We ran HSE06 on Os on Ga's site in zinc-blende GaP (space group F-43m) (charge 0, spin 1/2, about C3v symmetry, nucleus: P with 4 Ga at 2.36 Å, 5.88 Å from the atom with the most spin, mean of 3 alike) (remark: the isotropic part lacks core polarization) and found that its weakest principal phosphorus-31 hyperfine coupling is 39.2 MHz, its middle principal phosphorus-31 HFC value by magnitude is 40.1 MHz and its ³¹P A-tensor principal component of greatest magnitude is 49.8 MHz.